DFT results

* bare AlN (10-10) substrate, surface Al atom (bonded to 3 N, and to F of the adsorbate; 0.1 Å above the adsorbate-free surface's top heavy atom) beside reacted HF (split into F (on Al) and H (on N)), surface concentration Γ = 1.08 nm⁻²: PBEsol ΔSCF on r²SCAN+rVV10 geometries (remark: its lab check passed, but had no case like this; its calibration, in a metal, may not carry over; other products may be lower) binding energy Eb of the aluminum 2p3/2 level with respect to the vacuum level of the surface without adsorbates (calibrated to one measured line) 78.09 eV
* SiO2/Si3N4 stack (structure 2), Si atom (bonded to 4 O at 1.61 to 1.65 Å; 5.0 Å into the amorphous SiO2 from the interface) in a stack: HSE06 ΔSCF (remark: atoms' shifts narrowly missed their lab check; one small model of the interface; the frozen core made Si's shifts 12% too large in test molecules; includes this model's interface dipole) ΔBE(Si 2p) vs. the amorphous Si3N4 interior mean 1.87 eV
* clean Pt(111) surface, C atom (in C5MoO5; bonded to O and Mo; one of 2 alike) of the adsorbed product of the step Mo(CO)6 → Mo(CO)5* + CO*, surface concentration Γ = 0.94 nm⁻²: RPBE ΔSCF on r²SCAN+rVV10 geometries (remark: not checked against measurements; the program warned about the relaxation's electronic state; the product may have lower forms) chemical shift ΔEb of the C 1s photoelectron line after adding the work function of the surface without adsorbates, taking C attached to O and Mo in gas-phase Mo hexacarbonyl as zero -2.03 eV
* amorphous InGaZnO4 of low density (5.53 g/cm³), H atom (of a hydroxyl; nearest O at 0.962 and 2.29 Å; its O has Ga at 1.84 Å (which has 5 O), Zn at 1.95 Å (4 O)) at interstitial H (charge -1; as a hydroxyl; nearest metals Ga at 2.4 Å, Zn at 2.5 Å, Ga at 2.7 Å, In at 2.9 Å and Zn at 3.0 Å): DFT (r2SCAN) (remark: such values missed their lab check, which had only other elements; a learned potential made the glass; metals trap two of the electrons, and in HSE06 such forms are almost never as stable as charge +1; includes a lasting rearrangement of the glass) ²H quadrupole coupling C_Q (eQV_zz/h) 0.308 MHz, EFG asymmetry parameter η 0.06
* Ge(111) with top-site H termination (one H per top Ge atom) and 7.2 I per nm² substituted for H, reaction H(surface) + HI(g) → I(surface) + H2(g), cell area 1.25 nm²: (RPA+rSE)@PBEsol//r²SCAN+rVV10 (remark: r2SCAN+rVV10 missed its lab check on metals) cumulative average reaction energy up to this coverage, starting from zero -0.93 eV
* CaF2 (calcium fluoride) (Fm-3m), nitrogen at the fluorine position (NF): DD-RSH-CAM nearest-neighbor N-F distance (charge state +1) 1.44 Å, off-center displacement of N (charge state +1) 1.08 Å, nearest-neighbor N-Ca distance (charge state 0) 2.44 Å, off-center displacement of N (charge state 0) 0.00 Å, nearest-neighbor N-Ca distance (charge state -1) 2.29 Å, off-center displacement of N (charge state -1) 0.00 Å
* Si0.5Ge0.5(100)(2×1) with two F per dimer (one on each atom), etch step (*GeF)(*Si)2SiF + HF(g) → (*GeF)(*Si)SiF2 + *SiH (HF breaking the Si-Si back bond), Si site, nearest neighbors before the step: F 1.60 Å, Si 2.35 Å, Si 2.36 Å, Ge 2.47 Å, bond broken: 2.36 Å, cell area: 1.22 nm²: HSE06-D3(BJ)//r²SCAN+rVV10 (remark: its k-points omit Γ, so the gap may be too wide; one random arrangement of the alloy) calculated band gap of the thin slab before the reaction step, including surface states 1.82 eV, slab HOMO energy vs. vacuum before the reaction step -7.38 eV, LUMO level of the slab before the etch step (E_vac = 0) -5.55 eV, calculated Eg of the thin slab at the TS, surface states included 1.80 eV, calculated thin-slab band gap including surface states with the products adsorbed 1.98 eV
* magnesium-doped ZrO2, monoclinic P21/c polymorph, 6.25% cation-site substitution, 3.12% of O sites vacant as compensation, coherent with the (111) plane of the polar phase at +2% biaxial strain, in its own most stable orientation, one SQS supercell (Zr30Mg2O62): r²SCAN+rVV10 average transverse effective charge Z*T of Mg 2.28 e, average transverse effective charge Z*T of Zr 5.26 e, average transverse effective charge Z*T of O -2.62 e